Relaxed structures from a DFT study of a free-standing (0001) film of 6 cation layers cut from wurtzite (P63mc) ZnO; 2×2 cell, with 3 × (OH⁻ added on the positive face and H⁺ added on the negative face) per 36 Å² cell

They can include metastable forms, forms that only their symmetry keeps from distorting, and reference structures, such as a clean host or a free molecule. Many lattices were held, and may come from another functional. Learned potentials proposed many of the starting structures, and made any amorphous part.

A film (6 H, 27 O and 24 Zn atoms), relaxed in r2SCAN+rVV10:
57
Lattice="6.4613 0 0 3.2307 5.5957 0 0 0 31.1" pbc="T T F"
H 3.263 1.829 6.999
H 6.472 1.831 6.999
H 8.096 4.645 7
O 4.868 4.633 7.887
O 3.247 1.839 7.968
O 6.489 1.839 7.968
O 8.097 4.626 7.969
Zn 1.637 0.772 8.682
Zn 4.868 0.902 8.729
Zn 3.365 3.767 8.683
Zn 6.369 3.766 8.684
O 1.635 0.907 10.593
O 4.868 0.9 10.612
O 3.246 3.699 10.593
O 6.486 3.697 10.594
Zn 3.24 1.842 11.335
Zn 6.494 1.842 11.343
Zn 4.866 4.633 11.342
Zn 8.096 4.617 11.343
O 3.25 1.833 13.245
O 6.482 1.833 13.256
O 4.866 4.629 13.256
O 8.096 4.628 13.256
Zn 1.64 0.901 13.981
Zn 4.861 0.902 13.976
Zn 3.251 3.692 13.982
Zn 6.481 3.697 13.991
O 1.647 0.905 15.895
O 4.854 0.906 15.892
O 3.25 3.684 15.895
O 6.48 3.697 15.907
Zn 6.48 1.817 16.61
Zn 4.853 4.637 16.612
Zn 8.109 4.638 16.61
Zn 3.251 1.831 16.665
O 6.481 1.797 18.521
O 4.838 4.644 18.523
O 8.124 4.644 18.521
O 3.251 1.83 18.588
Zn 6.482 3.695 19.12
Zn 1.627 0.892 19.317
Zn 4.874 0.892 19.317
Zn 3.25 3.705 19.317
O 6.481 3.694 21.002
O 1.587 0.868 21.23
O 4.914 0.868 21.23
O 3.25 3.749 21.23
Zn 6.481 1.939 21.928
Zn 4.961 4.571 21.927
Zn 8.001 4.571 21.928
Zn 3.25 1.828 22.185
O 4.905 2.785 23.146
O 8.056 2.784 23.146
O 6.482 5.513 23.145
H 5 2.839 24.1
H 7.961 2.838 24.101
H 6.481 5.404 24.1
